Computed values

compound	space group	functional	result
trigonal La$_{6}$ScGe$_{2}$S$_{14}$	P3	r²SCAN	nearest neighbours (Ge–S) 2.19 Å; nearest neighbours (Sc–S) 2.59 Å; nearest neighbours (La–S) 2.91 Å
tetragonal Tl$_{2}$GaAlS$_{4}$	I$\bar{4}$	r2SCAN+rVV10	nearest neighbours (Al–S) 2.26 Å; nearest neighbours (Ga–S) 2.28 Å; nearest neighbours (Tl–S) 3.14 Å
orthorhombic Y$_{2}$MgCu$_{2}$	Immm	r²SCAN	nearest neighbours (Cu–Cu) 2.41 Å; nearest neighbours (Mg–Cu) 2.83 Å; nearest neighbours (Y–Cu) 2.93 Å
monoclinic C$_{4}$H$_{8}$Cl$_{3}$NO	Cc	r2SCAN+rVV10	nearest neighbours (C–H) 1.09 Å; nearest neighbours (C–O) 1.24 Å; nearest neighbours (C–N) 1.33 Å; nearest neighbours (C–Cl) 1.77 Å
tetragonal Mn$_{2}$Co$_{2}$IrPtGa$_{2}$	P$\bar{4}$m2	r²SCAN	nearest neighbours (Co–Ga) 2.56 Å; nearest neighbours (Mn–Co) 2.56 Å; nearest neighbours (Mn–Ir) 2.56 Å; nearest neighbours (Pt–Ga) 2.58 Å
orthorhombic Ca$_{4}$Au$_{3}$Al	Pmm2	r²SCAN	nearest neighbours (Au–Al) 2.65 Å; nearest neighbours (Au–Au) 2.87 Å; nearest neighbours (Ca–Au) 3.04 Å
cubic K$_{2}$LiGdCl$_{6}$	Fm$\bar{3}$m	r2SCAN+rVV10	nearest neighbours (Li–Cl) 2.49 Å; nearest neighbours (Gd–Cl) 2.63 Å; nearest neighbours (K–Cl) 3.62 Å
orthorhombic WNiB$_{2}$	Pnma	r²SCAN	nearest neighbours (B–B) 1.77 Å; nearest neighbours (Ni–B) 1.96 Å; nearest neighbours (W–B) 2.36 Å
rhombohedral Hf$_{3}$V$_{8}$Al	R3m	r²SCAN	nearest neighbours (V–V) 2.53 Å; nearest neighbours (Hf–V) 3.02 Å; nearest neighbours (V–Al) 3.02 Å
ScHfMo4	F-43m	r²SCAN	nearest neighbours (Mo–Mo) 2.67 Å; nearest neighbours (Hf–Mo) 3.13 Å; nearest neighbours (Sc–Mo) 3.13 Å
monoclinic Bi$_{2}$NiHfO$_{6}$	P2$_{1}$/c	r2SCAN+U	nearest neighbours (Hf–O) 2.09 Å; nearest neighbours (Ni–O) 2.10 Å; nearest neighbours (Bi–O) 2.24 Å
Sr4Sn5Ge2	P2/m	r²SCAN	nearest neighbours (Ge–Ge) 2.51 Å; nearest neighbours (Sn–Ge) 2.74 Å; nearest neighbours (Sn–Sn) 2.96 Å; nearest neighbours (Sr–Ge) 3.39 Å
monoclinic Ba$_{5}$SnCl$_{5}$	C2/m	r2SCAN+rVV10	nearest neighbours (Ba–Cl) 3.18 Å; nearest neighbours (Ba–Sn) 3.26 Å
tetragonal C$_{16}$H$_{4}$AgCl$_{4}$N$_{8}$	I4$_{1}$/a	r2SCAN+rVV10	nearest neighbours (C–H) 1.08 Å; nearest neighbours (C–N) 1.17 Å; nearest neighbours (C–C) 1.36 Å; nearest neighbours (C–Cl) 1.71 Å; nearest neighbours (Ag–N) 2.24 Å
Ca5Mg3	P4/mmm	r²SCAN	nearest neighbours (Ca–Mg) 3.43 Å
Mg9InSn2	P4/mmm	r²SCAN	nearest neighbours (Mg–In) 3.14 Å; nearest neighbours (Mg–Mg) 3.14 Å; nearest neighbours (Mg–Sn) 3.15 Å
NaGdMo2O8	I-4	r²SCAN	nearest neighbours (Mo–O) 1.78 Å; nearest neighbours (Gd–O) 2.40 Å; nearest neighbours (Na–O) 2.47 Å
cubic Ti$_{6}$PtAu	Pm$\bar{3}$	r²SCAN	nearest neighbours (Ti–Ti) 2.47 Å; nearest neighbours (Ti–Pt) 2.82 Å; nearest neighbours (Ti–Au) 2.84 Å
orthorhombic SrMgAgZn$_{2}$	Imm2	r²SCAN	nearest neighbours (Ag–Zn) 2.67 Å; nearest neighbours (Zn–Zn) 2.67 Å; nearest neighbours (Mg–Zn) 2.73 Å; nearest neighbours (Sr–Ag) 3.32 Å
tetragonal YNpGe$_{2}$O$_{8}$	I$\bar{4}$m2	r²SCAN	nearest neighbours (Ge–O) 1.75 Å; nearest neighbours (Np–O) 2.21 Å; nearest neighbours (Y–O) 2.25 Å
hexagonal Hf$_{2}$FeP$_{2}$	P6$_{3}$/mmc	r²SCAN	nearest neighbours (Fe–P) 2.24 Å; nearest neighbours (Hf–P) 2.63 Å
monoclinic Tl$_{2}$HgPuS$_{4}$	P2/m	r2SCAN+rVV10	nearest neighbours (Pu–S) 2.70 Å; nearest neighbours (Hg–S) 2.72 Å; nearest neighbours (Tl–S) 3.08 Å
rhombohedral Cs$_{2}$NbV$_{3}$F$_{12}$	R$\bar{3}$m	r2SCAN+U	nearest neighbours (Nb–F) 2.03 Å; nearest neighbours (V–F) 2.03 Å; nearest neighbours (Cs–F) 3.13 Å
orthorhombic FeCo	Amm2	r²SCAN	nearest neighbours (Fe–Co) 2.42 Å
rhombohedral La$_{8}$CSe$_{4}$S$_{3}$	R$\bar{3}$m	r2SCAN+rVV10	nearest neighbours (La–C) 2.73 Å; nearest neighbours (La–S) 2.91 Å; nearest neighbours (La–Se) 3.03 Å
tetragonal KBa$_{4}$Sb$_{3}$O	I4/mcm	r2SCAN+rVV10	nearest neighbours (Ba–O) 2.54 Å; nearest neighbours (Sb–Sb) 2.89 Å; nearest neighbours (Ba–Sb) 3.55 Å; nearest neighbours (K–Sb) 3.55 Å
cubic Ca$_{3}$Mn$_{4}$Ge$_{4}$	I$\bar{4}$3m	r²SCAN	nearest neighbours (Mn–Ge) 2.44 Å; nearest neighbours (Ca–Ge) 3.17 Å
orthorhombic Ni$_{3}$Rh$_{2}$Cu	Fddd	r²SCAN	nearest neighbours (Ni–Cu) 2.54 Å; nearest neighbours (Ni–Rh) 2.55 Å
tetragonal MnTiSnO$_{6}$	P4$_{2}$nm	r2SCAN+U	nearest neighbours (Mn–O) 1.90 Å; nearest neighbours (Ti–O) 1.95 Å; nearest neighbours (Sn–O) 2.05 Å
triclinic Li$_{4}$Cr$_{3}$Sn$_{2}$V$_{3}$O$_{16}$	P1	r2SCAN+U	nearest neighbours (Li–O) 1.80 Å; nearest neighbours (V–O) 1.85 Å; nearest neighbours (Cr–O) 1.96 Å; nearest neighbours (Sn–O) 2.03 Å
orthorhombic Ti$_{2}$VPt	Ama2	r²SCAN	nearest neighbours (Ti–V) 2.46 Å; nearest neighbours (Ti–Ti) 2.47 Å; nearest neighbours (Ti–Pt) 2.75 Å
monoclinic C$_{18}$H$_{15}$ClO$_{4}$	P2$_{1}$	r2SCAN+rVV10	nearest neighbours (C–H) 1.08 Å; nearest neighbours (C–O) 1.21 Å; nearest neighbours (C–C) 1.38 Å; nearest neighbours (C–Cl) 1.73 Å